## Pt2TiO6 in P42/mnm
DFT-r2SCAN results
density: 9.17 g/cm^3
formation energy with respect to competing phases: 8 meV/atom
E_coh per atom: 5.19 eV atom⁻¹

## Co₂CaO₄ in #62
DFT-r2SCAN results
density: 5.66 g/cm^3
formation energy with respect to competing phases: 33 meV/atom
E_coh per atom: 5.16 eV atom⁻¹

## TaNiOs in Pnma
DFT-r2SCAN results
density: 16.85 g/cm^3
formation energy with respect to competing phases: 108 meV/atom
E_coh per atom: 7.18 eV atom⁻¹
density of states at the Fermi level: 0.70 per eV per atom

## MoO₅S in #85
r²SCAN+U results
density: 4.29 g/cm^3
formation energy with respect to competing phases: 139 meV/atom

## Si₂BP in #122
DFT-r2SCAN results
density: 2.68 g/cm^3
formation energy with respect to competing phases: 36 meV/atom
E_coh per atom: 4.93 eV atom⁻¹

## Al₂Ba₄NaB₈O₁₈Cl₃ in #102
DFT-r2SCAN results
density: 3.66 g/cm^3
formation energy with respect to competing phases: -14 meV/atom
E_coh per atom: 6.28 eV atom⁻¹

## NdCrGeO5 in Pbam
DFT-r2SCAN results
density: 6.25 g/cm^3
formation energy with respect to competing phases: -26 meV/atom

## ZnY₂S in #63
DFT-r2SCAN results
density: 5.11 g/cm^3
formation energy with respect to competing phases: -5 meV/atom
E_coh per atom: 4.51 eV atom⁻¹
density of states at the Fermi level: 0.58 per eV per atom

## Cs3BiTe3 in C2/c
r²SCAN+rVV10 results
density: 4.80 g/cm^3
E_coh per atom: 2.73 eV atom⁻¹

## SiTe₂ (silicon ditelluride) in #142
DFT-r2SCAN results
density: 4.34 g/cm^3
formation energy with respect to competing phases: 13 meV/atom
E_coh per atom: 3.16 eV atom⁻¹
experimental value: SiTe2 (phase not stated): density 4.39 g/cm³

## MoTa₄In₂Se₁₀ in #164
rev-vdW-DF2 results
density: 7.96 g/cm^3
formation energy with respect to competing phases: 67 meV/atom
density of states at the Fermi level: 0.75 per eV per atom

## Ir₂Rh₃Sr₂B₄ in #22
DFT-r2SCAN results
density: 9.63 g/cm^3
formation energy with respect to competing phases: -6 meV/atom
E_coh per atom: 6.02 eV atom⁻¹
density of states at the Fermi level: 0.34 per eV per atom

## AlYBa₂O₅ in #11
DFT-r2SCAN results
density: 5.40 g/cm^3
formation energy with respect to competing phases: -6 meV/atom
E_coh per atom: 6.23 eV atom⁻¹

## In₂Ag₂Te₃S in #5
r²SCAN+rVV10 results
density: 5.79 g/cm^3
formation energy with respect to competing phases: 22 meV/atom
E_coh per atom: 3.15 eV atom⁻¹

## Sn₆NiTm₂ in #65
DFT-r2SCAN results
density: 8.68 g/cm^3
formation energy with respect to competing phases: -3 meV/atom
density of states at the Fermi level: 0.31 per eV per atom

## Ni₂SrGe in #166
DFT-r2SCAN results
density: 6.06 g/cm^3
formation energy with respect to competing phases: 1 meV/atom
E_coh per atom: 4.16 eV atom⁻¹
density of states at the Fermi level: 0.55 per eV per atom